Simulation summary

| Crystal | Symmetry | Method | Theoretical density [g/cc] | ΔE vs. competing phases [meV atom⁻¹] | E_coh per atom [eV atom⁻¹] | DOS at the Fermi level [per eV per atom] |
|---|---|---|---|---|---|---|
| Ta2NbN3 | P-62m | DFT (r2SCAN) | 12.09 | -7 | 7.48 | 0.10 |